First-principles data

crystal & space group & system & lab value & theory & remark & formation energy from the elements [eV/atom] \\
\hline
HfSi$_3$O$_8$ & No. 143 & - & - & GGA-PBEsol & - & -2.98 \\
YAg$_3$ & No. 225 & - & - & GGA-PBE & - & -0.23 \\
HfNb$_3$N$_4$ & No. 15 & - & - & r²SCAN & - & -1.50 \\
Mg$_2$TiGeO$_6$ & No. 146 & - & - & SevenNet-l3i5+D3(BJ) (machine-learned potential) & - & -2.60 \\
Pb$_2$CrN$_2$ & No. 139 & - & - & PET-OMat-S (machine-learned potential) & doubtful: it includes the strain energy of another functional's geometry & 0.53 \\
Fe$_2$Ni & No. 67 & - & - & r²SCAN & doubtful: it includes the strain energy of another functional's geometry & 0.01 \\
D019 V$_3$Sn & - & - & V3Sn (cubic, Pm-3n): formation enthalpy = -66.9 kJ/mol (298 K) & PET-OMat-S (machine-learned potential) & - & -0.04 \\
Y5Ni2Bi & I4/mcm & - & - & PET-OMat-S (machine-learned potential) & - & -0.47 \\
LiAgB2C2 & P-3m1 & - & - & SevenNet-l3i5 (machine-learned potential) & doubtful: it relaxed to a cell whose proportions differ from the given one's by over 8% & -0.10 \\
SrSnO2 & P4mm & - & - & r²SCAN+rVV10 & - & -2.16 \\
Sn3NbS5Se3 & P3m1 & - & - & optB88-vdW & - & -0.34 \\
YSc$_4$N$_5$ & No. 71 & - & - & PET-OMAD-S+D3(BJ) (machine-learned potential) & - & -2.15 \\
TaNbSe5 & I4mm & - & - & GGA-PBEsol & - & -0.22 \\
ordered Hf$_{0.5}$Ti$_{0.5}$N & No. 187 & - & - & optB88-vdW & - & -1.98 \\
spinel hafnium(IV) nitride & - & - & - & GGA-PBE & - & -1.84 \\
HfGe3O8 & I4/mmm & - & - & GGA-PBEsol & doubtful: it includes the strain energy of another functional's geometry & -1.68 \\
Sn$_4$Pb$_4$C$_5$Ge$_3$ & No. 156 & - & - & rev-vdW-DF2 & - & 0.91 \\
Zr$_2$Si$_3$C$_4$Ge & No. 156 & - & - & rev-vdW-DF2 & - & -0.10 \\
CuInSSe & R3m & - & - & GGA-PBEsol & - & -0.33 \\
GeSi2O6 & C2/c & - & - & GGA-PBE & - & -2.33 \\
Co$_2$VSi$_6$ & No. 164 & - & - & GGA-PBE & - & -0.33 \\
ZnCdTe2 & P4/mmm & - & - & GGA-PBE & - & -0.19 \\
silver metaborate & No. 14 & - & - & BLYP & doubtful: it includes the strain energy of another functional's geometry & -1.52 \\
ordered LiCl$_{0.8}$Br$_{0.2}$ & No. 166 & - & - & GGA-PBE & - & -1.83 \\
Zn$_2$GeSiN$_4$ & No. 7 & - & - & GGA-PBE & - & -0.47 \\
LiRhPdBi & No. 216 & - & - & GGA-PBE & - & -0.29 \\
Pb$_2$CGe & No. 156 & - & - & r²SCAN+D3(BJ) & - & 1.00 \\
ordered Hf$_{0.25}$Ti$_{0.75}$Si$_2$ & No. 21 & - & - & GGA-PBE & doubtful: it includes the strain energy of another functional's geometry & -0.52 \\
Sc2SnSiO7 & Cm & - & - & GGA-PBE & - & -2.77 \\
SnZnS2 & P-6m2 & - & - & vdW-DF2 & - & -0.66 \\
HfZr$_2$TiO$_8$ & No. 21 & C222 order with 50% unlike pairs & - & WC & doubtful: it includes the strain energy of another functional's geometry & -3.41 \\
low-temperature monoclinic bismuth phosphate & - & - & formation enthalpy = -1173 kJ/mol (monoclinic) & PBE+D3(BJ) & doubtful: it includes the strain energy of another functional's geometry & -2.02 \\